Calculated properties

Formula  Symmetry  System  Method  Result
cubic Pd3Ag  Pm-3m  -  GGA-PBEsol  density of states within about 0.2 eV of the Fermi level 1.030 states/eV per atom; Drude plasma energy (mean over directions) 6.635 eV; resistivity times mean free path, ρλ (mean over directions) 6.325 10⁻¹⁶ Ω m²
CaSr3Zn2  P4mm  on the lattice of BaSr3Zn2  r²SCAN  resistivity at 300 K 29.6 μΩ cm
hexagonal SrHfAu2Ga2  P-6m2  -  rSCAN  density of states within about 0.2 eV of the Fermi level 0.281 states/eV per atom
trigonal B2Al4AsSb5  P3m1  +6.75% shear deformation between [0001] and [1-100]  PET-OMAD-S (machine-learned potential)  energy relative to the unstrained cell 8.759 meV/atom; shear stress 1.659 GPa